Computed values

tetragonal VGaRu2 (P4/mmm) by r²SCAN-L => calculated Eg 0.0 eV
rutile-type tungsten dioxide by optB86b-vdW => average DOS within approximately ±0.4 eV of the Fermi level 0.272 states/eV per atom
NbSbO5 (P4/n) by HSE06+BSE => binding energy of the lowest zero-momentum exciton 0.597 eV, energy of the first bright exciton 3.652 eV, refractive index n at 589 nm with electron-hole interaction 2.184
orthorhombic Mg2Cd3O5 (Imm2) by PBEsol => formation energy from the elements -1.6 eV atom⁻¹
orthorhombic Mg2ZnGa5 (Cmmm) by HSE06 (remark: without LO-TO splitting) => ω_max(Γ) 235 cm⁻¹
rhombohedral CaReF6 (R-3), under biaxial strain of +2% in the (11-20) plane, other dimensions fixed by HSE06 => magnetic moment 0.4 Bohr magnetons per atom
tetragonal GaAl2P2Sb (I-4m2) by PBEsol => lowest optical phonon frequency at Γ (imaginary shown as negative) 71.25 cm⁻¹
monoclinic Pt3TeS2Se3 (Cm) by r²SCAN+rVV10 => formation energy from the elements -0.4 eV atom⁻¹
Sr2Ru4Si2AsP (Amm2) by PBEsol (remark: doubtful: it relaxed to a cell whose proportions differ from the given one's by over 8%) => polycrystalline longitudinal sound velocity 5.252 km/s, transverse elastic wave velocity in the polycrystal 3.218 km/s, θD from the mean sound velocity 405.7 K
tetragonal Rb5BrI4 (I4/mmm) by r2SCAN => hole effective mass mh* harmonically averaged over directions 1.422 mₑ
orthorhombic Mg5CdTe2SSe3 (Pmm2) by r2SCAN => formation energy from the elements -1.2 eV atom⁻¹
Ti2Ru2C3N (Cmmm), on the lattice of Ti2Nb2C3N by r2SCAN => average DOS within approximately ±0.2 eV of the Fermi level 0.629 states/eV per atom
monoclinic Ti4S5Se3 (Pm) by rVV10 => formation energy from the elements -1.3 eV atom⁻¹
cubic Hf3SiC (Pm-3m) by PBEsol => formation energy from the elements -0.4 eV atom⁻¹
cubic LiScRhAs (F-43m) by PET-MAD-S 1.6 (machine-learned potential) => formation energy from the elements -0.9 eV atom⁻¹
orthorhombic SrCaMg4Al2Sn2 (Amm2) by PET-MAD-S 1.6 (machine-learned potential) => K0 40 GPa